First-principles data

We ran r2SCAN + transition-state theory with r2SCAN vibrations on Ta2Si [No. 140] (0.2 at.% Si-rich) (remark: this method missed its lab check on diffusion in compounds; a lower path may exist) and found that its local Arrhenius slope −k_B ∂ln D/∂(1/T) at 300 °C for net-transport, non-tracer D of Ta within the basal plane is 4.90 eV, its log10 D of Ta (D in cm²/s, net transport, not tracer) at 100 °C, perpendicular to the c axis is -68.7, its log10 D of Ta (D in cm²/s, net transport, not tracer) at 300 °C, perpendicular to the c axis is -45.6, its log10 D of Ta (D in cm²/s, net transport, not tracer) at 400 °C, perpendicular to the c axis is -39.2, its in-plane (basal) D_0 for net mass transport of Ta, non-tracer is 0.003 cm²/s and its activation volume for Ta diffusion perpendicular to the c axis, net transport rather than tracer is 1.00 atomic volumes.